hcp yttrium | r2SCAN meta-GGA | average DOS within approximately ±0.2 eV of the Fermi level: 1.867 states/eV per atom | avg. Fermi velocity v_F: 2.822 10⁵ m/s | intraband plasma frequency ω_p (isotropic average): 3.925 eV | free-carrier plasma energy in the ab plane: 3.228 eV | c-axis unscreened plasma energy: 5.037 eV | bulk resistivity × MFP, directional mean: 10.76 10⁻¹⁶ Ω m²
LiAg2Ge [Fm-3m, #225], on the lattice of LiCu2Ge | DFT (PBEsol) | average DOS within approximately ±0.2 eV of the Fermi level: 0.199 states/eV per atom | avg. Fermi velocity v_F: 12.53 10⁵ m/s
AlB2-type titanium diboride | DFT (PBE) | average DOS within approximately ±0.2 eV of the Fermi level: 0.131 states/eV per atom
Ti2CuAl [I4/mmm, #139] | optB88-vdW | average DOS within approximately ±0.2 eV of the Fermi level: 1.177 states/eV per atom | avg. Fermi velocity v_F: 3.115 10⁵ m/s
Ta2NbN3 [P-6m2] | DFT-LDA | average DOS within approximately ±0.2 eV of the Fermi level: 0.083 states/eV per atom
rock-salt ScAs [Fm-3m], at 2 GPa | DFT (PBE) | average DOS within approximately ±0.2 eV of the Fermi level: 0.137 states/eV per atom | intraband plasma frequency ω_p (isotropic average): 2.995 eV | bulk resistivity × MFP, directional mean: 39.86 10⁻¹⁶ Ω m²
AlAg [P4/nmm] | SCAN | average DOS within approximately ±0.2 eV of the Fermi level: 0.367 states/eV per atom | avg. Fermi velocity v_F: 9.168 10⁵ m/s
ScCu2In [Fm-3m], on the lattice of TiCu2In | LDA (VWN) | average DOS within approximately ±0.2 eV of the Fermi level: 0.343 states/eV per atom | avg. Fermi velocity v_F: 6.058 10⁵ m/s
B2 cobalt aluminide | WC | average DOS within approximately ±0.2 eV of the Fermi level: 0.420 states/eV per atom | avg. Fermi velocity v_F: 3.201 10⁵ m/s | intraband plasma frequency ω_p (isotropic average): 4.024 eV | bulk resistivity × MFP, directional mean: 17.16 10⁻¹⁶ Ω m²
Ag2CuAl [I-4m2, #119] | PBE+D3 | average DOS within approximately ±0.2 eV of the Fermi level: 0.298 states/eV per atom
Li2AuSn [F-43m, #216], at 8 GPa | DFT-LDA | average DOS within approximately ±0.2 eV of the Fermi level: 0.223 states/eV per atom | avg. Fermi velocity v_F: 11.36 10⁵ m/s
HfWNb2N4 [P-6m2, #187] | DFT-LDA | average DOS within approximately ±0.2 eV of the Fermi level: 0.345 states/eV per atom